Calculated properties

Within LDA (VWN), tetragonal Fe$_3$Co$_2$Ni (space group P4/mmm) is found to have a magnetic moment per atom of 2.1 μ_B/atom.
Within PBE0@PBE, a sheet of Hf2ZrSe6 (space group P-31m) (2 layers) is found to have an EA of 4.4 eV.
A 2D sheet of trigonal Zn$_2$NCl (space group P3m1) (1 layer thick) was studied in PBEsol+D3 (remark: doubtful), where its EA equals 3.6 eV.
$\mathrm{In_{Bi}}$ (site 1 of 2) in rhombohedral PtBiSb (space group R3) (In doping level: 12.5%) was studied in DFT (PBEsol), where its density of electronic states g(E) within roughly 0.4 eV on either side of the Fermi level equals 0.357 states/eV per atom.
a tetragonal WPt(101) slab (space group P4/mmm) (thickness t = 11.4 Å) was studied in DFT (PBE), where its E$_{vac}$ − E$_F$ equals 5.2 eV.
Within DFT (r2SCAN), monoclinic ordered PbBiFeZr$_{0.5}$Ti$_{0.5}$O$_6$ (space group C2) (remark: not the ground state) is found to have a maximum atom-resolved spin moment of 4.039 Bohr magnetons.
a trigonal ordered In$_{0.5}$Al$_{0.5}$P(11-20) slab (space group P3m1) (thickness t = 8.0 Å) was studied in DFT (PBE) (remark: doubtful: it includes the strain energy of another functional's geometry), where its specific surface energy equals 0.6 J m-2.
Within DFT-LDA, the (001) surface of RuSbS (space group P21/c) (8.6 Å film) is found to have an E$_{vac}$ − E$_F$ of 4.9 eV.
Within HSE06@PBE, a 2D sheet of orthorhombic ordered GeSe$_{0.5}$Te$_{0.5}$ (space group Pmc2$_1$) (3 ML) (remark: doubtful: the cells may differ in a second way, such as a distortion that only some of them made, so their differences needn't come from the stated change) is found to have an EA of 3.5 eV.
Within DFT (PBEsol), rhombohedral Ti$_2$CN (space group R-3m) is found to have a density of electronic states g(E) within roughly 0.2 eV on either side of the Fermi level of 0.322 states/eV per atom and an avg. Fermi velocity v$_F$ of 6.147 10⁵ m/s.
an α-gallia(0001) slab (space group R-3c) (thickness t = 6.7 Å) was studied in DFT-LDA (remark: doubtful: it includes the strain energy of another functional's geometry), where its specific surface energy equals 1.8 J m-2.
Within DFT (r2SCAN), neutral $\mathrm{V_{Ni}}$ in trigonal NiCuAl (space group P3m1) (27-atom cell, μ$_i$ = μ$_i$(pure element)) (remark: doubtful: it includes the strain energy of another functional's geometry) is found to have a defect formation enthalpy ΔH$_f$ of 1.5 eV.